## Al8V4Y (I4/mmm)
DFT-PBE results
lattice constant a: 9.095 Å
lattice constant c: 5.230 Å